Computed values

HSE06 gives a germanium dopant on a selenium site in zincblende beryllium selenide (1-in-27 replacement) a calculated widest gap near the Fermi level of 1.552 eV, a calculated gap between filled and empty levels of 0.000 eV, a net spin moment of the cell of 2 μB and a largest spin moment on one atom of 0.465 μB. In experiments on undoped BeSe (F-43m), the band gap is 4.2 eV.

r²SCAN gives InGaAl2N4 (space group C2/m, monoclinic) a calculated widest gap near the Fermi level of 2.709 eV and a calculated gap between filled and empty levels of 2.709 eV.

DD-RSH-CAM gives NaLiH$_{2}$S$_{2}$ (space group C2) a calculated widest gap near the Fermi level of 6.230 eV and a calculated gap between filled and empty levels of 6.230 eV.

GW (G0W0 from r2SCAN) gives a phosphorus dopant on an oxygen site (site 3 of 7) in La$_{2}$Zr$_{2}$GeO$_{9}$ (space group C2/m) (1-in-18 replacement) a calculated widest gap near the Fermi level of 1.880 eV and a calculated gap between filled and empty levels of 1.880 eV.

AM05 predicts that Na$_{2}$ScO$_{6}$I (space group R$\bar{3}$) has a calculated widest gap near the Fermi level of 2.149 eV and a calculated gap between filled and empty levels of 2.149 eV.

rSCAN predicts that a silicon dopant on a beryllium site in zincblende beryllium telluride (1-in-27 replacement) has a calculated widest gap near the Fermi level of 0.819 eV and a calculated gap between filled and empty levels of 0.604 eV. As measured, undoped BeTe (F-43m) has a band gap of 2.8 eV.

r2SCAN+D3(BJ)-ATM gives an arsenic dopant on a sulfur site (site 2 of 3) in Ag$_{2}$CdGeS$_{4}$ (space group Pmn2$_{1}$) (1-in-16 replacement) a calculated widest gap near the Fermi level of 0.310 eV and a calculated gap between filled and empty levels of 0.310 eV. In the lab, undoped Ag2CdGeS4 (orthorhombic) shows a band gap of 2.32 eV.

HSE06 predicts that a gallium dopant on a mercury site in MgHg$_{2}$S$_{3}$ (space group Imm2) (1-in-10 replacement) has a calculated widest gap near the Fermi level of 1.512 eV and a calculated gap between filled and empty levels of 0.000 eV.

r²SCAN predicts that Ga4NPAs2 (space group P-4m2) has a calculated widest gap near the Fermi level of 0.391 eV and a calculated gap between filled and empty levels of 0.391 eV.

M08-HX predicts that an iridium dopant on a mercury site in tiemannite (mercury selenide) (1-in-16 replacement) has a calculated widest gap near the Fermi level of 1.605 eV and a calculated gap between filled and empty levels of 1.605 eV. Experimentally, undoped HgSe (F-43m) has a band gap of 0.0 eV (zero-gap material).

HSE06 predicts that Ga$_{2}$PAs (space group P1) has a calculated widest gap near the Fermi level of 2.017 eV and a calculated gap between filled and empty levels of 2.017 eV. Measurements on GaP0.5As0.5 (alloy, F-43m) find a band gap of 2.05 eV.

HSE06 predicts that arsenic replacing sulfur in Cs1 Ir1 S2 (space group P63/mmc) (1-in-16 replacement) (remark: doubtful: the cells may be in different spin or electronic states, so their differences needn't come from the stated change) has a calculated widest gap near the Fermi level of 0.953 eV, a calculated gap between filled and empty levels of 0.534 eV, a net spin moment of the cell of 1 μB and a largest spin moment on one atom of 0.219 μB.